Calculated properties

Within HSE06, H interstitial near the amorphous Al$_2$O$_3$/amorphous Si$_3$N$_4$ interface (2.4 Å from interface 2 in a-Si$_3$N$_4$, bonded to 1 N for q = +1 and to 1 Si for q = -1) (remark: one site in one model; shallow levels aren't counted; its depth differs with its charge) is found to have a stable charge with the Fermi level at the VBM of amorphous Si3N4 of 1 e and a stable charge with the Fermi level at the CBM of amorphous Si3N4 of -1 e.